formula; space group; case; theory; remark; result; experimental value
MnPd; Pm-3m; -; WC; -; "DOS within ~0.4 eV of EF 0.570 states/eV per atom; maximum local spin moment 3.891 Bohr magnetons"; MnPd (P4/mmm): ordered moment 4.4 μB (for Mn, neutron diffraction)
LaFePtSn₂; I4̄m2; -; DFT (PBEsol); -; computed energy band gap 0.00 eV; -
TlGaSeTe; R3m; -; rev-vdW-DF2; -; volume 30.6 Å³/atom; -
ordered MoS₀.₅Se₁.₅; P3m1; sheared by +4.5% between the [11̄00] and [112̄0] axes; GFN1-xTB (tight binding); -; electron effective mass 0.95 m0; -
Ge2BiSb3Se8; Cm; -; rev-vdW-DF2; -; "density 6.303 g/cm^3; average nearest-neighbor distance 2.684 angstrom; lattice constant a 25.76 angstrom; unit-cell parameter b 4.011 angstrom; cell parameter along the c axis 6.911 angstrom; conventional unit cell angle β 94.50 degrees"; -
RuNiSi; F4̄3m; at the lattice parameters of CoNiSi; DFT (PBEsol); doubtful; maximum local spin moment 0.000 Bohr magnetons; -
gamma-Si3N4; Fd-3m; +1.6% biaxial strain in the (110) plane; DFT (r2SCAN); doubtful; E(ε) − E(0) 10.12 meV atom⁻¹; -
Cs₃CrF₇; P4/mbm; -; DFT (r2SCAN); -; maximum local spin moment 1.960 Bohr magnetons; -
CdBiSbTe4; -; sheet; DFT (LDA); -; VBM depth below vacuum 5.20 eV; -
SrZrO3; Imma; -; DFT (PBE); -; energy difference ΔE with respect to the Pm3̄m phase -41.73 meV atom⁻¹; -
Hf₄SeS₃Te₄; -; freestanding sheet, biaxial strain ε∥ = +2%; DFT (PBEsol); -; "average nearest-neighbor distance 2.659 angstrom; height difference Δz between the highest and lowest atoms 3.330 angstrom; minimum distance from Hf to its nearest neighbors 2.527 angstrom; first-shell Hf bond distance (max.) 2.891 angstrom"; -
Fe₅Co₃Mn₂; P4/mmm; -; WC; -; net magnetization 1.86 μB/atom; -
beryllium monoxide; P4₂/mnm; -2% (001) biaxial strain; Tersoff (force field); -; "E(ε) − E(0) 12.27 meV atom⁻¹; avg. in-plane stress (+ = tension) -12.69 GPa"; -
gallium monoselenide; -; freestanding sheet, biaxial strain ε∥ = +2%; HSE06@PBE; -; VBM depth below vacuum 6.21 eV; -
CoPt2Fe; P4/mmm; -; PET-OMat-S (machine-learned potential); -; E_form -0.19 eV/atom; -
YAlN₂; P3m1; -; DFT (PBEsol); -; "Hill shear modulus 40.59 GPa; Young's modulus (Voigt–Reuss–Hill average) 111.0 GPa; elastic stiffness coefficient c11 205.2 GPa; elastic stiffness coefficient c12 90.45 GPa; elastic stiffness coefficient c13 117.1 GPa"; -
ordered Si₀.₅Ge₂.₅N₄; Pm; -1.2% (001) biaxial strain; DFT (PBEsol); -; electron effective mass 0.29 m0; -
Y₃Sc₂AlN₆; P3m1; -1% (0001) biaxial strain; DFT (PBE); -; volume 12.4 Å³/atom; -
ordered Sn₀.₅Ge₀.₅S; Pmc2₁; -; rev-vdW-DF2; -; electron effective mass 0.32 m0; -
L12 FePd₃; -; +2.4% (110) biaxial strain; MACE-MPA-0 (machine-learned potential); -; "E(ε) − E(0) 16.72 meV atom⁻¹; avg. in-plane stress (+ = tension) 7.285 GPa"; -
Cs₂FI; R3̄m; at 6 GPa; DFT (PBEsol); -; volume 30.3 Å³/atom; -
ScNbN2I2; P-6m2; -; MACE-MPA-0 (machine-learned potential); doubtful: it relaxed to a cell whose proportions differ from the given one's by over 8%; E_form -0.54 eV/atom; -
MnNi₄B₂Ge; I4/mcm; -; DFT (PBE); -; maximum local spin moment 2.440 Bohr magnetons; -
Si₂SeCTe₅; P3m1; at 4 GPa; rev-vdW-DF2; doubtful: the cell's symmetry or starting geometry may have kept it from a lower structure; DOS within ~0.2 eV of EF 0.538 states/eV per atom; -